{"compound": "Zn2SnGeN4", "space_group": "Pmn21", "method": "DFT-r2SCAN", "polaronic hole mass [mₑ]": 1.3}
{"compound": "monoclinic Na2NdBiS4", "space_group": "P2/m, #10", "method": "DFT-HSE06", "remark": "4f levels left out", "bandgap calculated with spin–orbit coupling (SOC) [eV]": 2.12, "computed smallest direct gap including spin–orbit coupling (SOC) [eV]": 2.36}
{"compound": "K3Ag4F12", "space_group": "Im-3", "method": "DFT-r2SCAN", "distance to the convex hull [meV per atom]": 3}
{"compound": "rhombohedral BaTiO3", "space_group": "R3m, #160", "system": "Nb atom occupying a Ti lattice site, at the chemical potential limit most favorable to the defect", "method": "r2SCAN with HSE06 band edges", "remark": "further charges may be stable", "defect formation energy at the valence band maximum (q = +1) [eV]": -3.25}
{"compound": "Sr2IrSn2", "space_group": "C2/m", "method": "DFT-r2SCAN", "main component Vzz of the EFG tensor at Ir [×10²¹ V/m²]": 16.9, "asymmetry parameter η of the Ir EFG tensor": 0.10, "magnitude of CQ(Ir) [MHz]": 334, "highest-frequency Ir NQR line [MHz]": 167}
{"compound": "orthorhombic Ba5In2", "space_group": "Ibam, #72", "method": "DFT-r2SCAN", "main component Vzz of the EFG tensor at In [×10²¹ V/m²]": 2.32, "asymmetry parameter η of the In EFG tensor": 0.46, "magnitude of CQ(In) [MHz]": 43.2, "highest-frequency In NQR line [MHz]": 7.08}
{"compound": "RbEu2Br5", "space_group": "I4/mcm", "method": "r2SCAN+U", "Curie-Weiss temperature θCW [K]": 7.4}
{"compound": "double perovskite La2NiIrO6", "method": "r2SCAN+U", "absolute local spin moment on Ir including SOC [μ_B]": 0.08, "total spin magnetic moment with spin-orbit coupling [μB per formula unit]": 1.48}